Computed values

Calculations on cubic perovskite potassium niobate (uniaxial ε_[001] = +1%, ε⊥ = 0) with HSE06 (remark: doubtful: two programs disagree under PBEsol) yield an extinction coefficient κ (λ = 193 nm) of 1.252.
With PBEsol, we obtain for Mg2Ga2O5 [P63/mmc] an extinction coefficient κ (λ = 193 nm) of 0.601, a zero-frequency electronic refractive index (directional average) of 1.938 and an optical birefringence (extraordinary minus ordinary) of -0.084.